* monoclinic CsCdAsSe3 (No. 14), Ge atom occupying an As lattice site, at the allowed chemical potentials that minimize its formation energy: r2SCAN+rVV10 with HSE06 band edges formation energy with Fermi level in mid gap 0.69 eV
* wurtzite zinc oxide (No. 186), Ga–H defect pair (Ga_Zn–H_i): HSE06 net spin moment (charge +2) 0 μB